Calculated properties

titanium tin nitride (Ti$_3$SnN) (space group Cmcm); MACE-MPA-0 (machine-learned potential); volume 15.0 Å³/atom